First-principles data

When rhombohedral ZnBiNa3S4 (R3m) is calculated with HSE06, the theoretical energy gap is 2.0 eV.
We ran r2SCAN+U on FeAuF6 (P-1) and found that its site magnetic moment (max.) is 3.90 μB, its saturation magnetic polarisation Js is 0.00 T and its energy by which FM order is favored over the best competing order is -2.3 meV per magnetic atom.
We ran PBEsol on monoclinic AuAgLi2S2 (C2/c) and found that its density is 5.78 g/cm3.
When monoclinic Y6Se11 (Pm) is calculated with r²SCAN, the density is 5.75 g/cm3, the energy relative to the most stable decomposition products is 33 meV per atom and the E_coh is 5.00 eV/atom.
When rhombohedral AlVTiB6 (R3m) is calculated with PBE, the net magnetization is 0.0 μ_B/atom.
When tetragonal Mn4MgSe5 (I-4) is calculated with HSE06, the V/N is 26 A^3/atom.
We ran r²SCAN on CoBe3 (Pmmn) and found that its density is 4.35 g/cm3, its energy relative to the most stable decomposition products is 15 meV per atom, its E_coh is 4.24 eV/atom and its D(EF) is 0.27 per eV per atom.
When TiTa2CAs (Cmcm) is calculated with r²SCAN, the net magnetization is 0.0 μ_B/atom.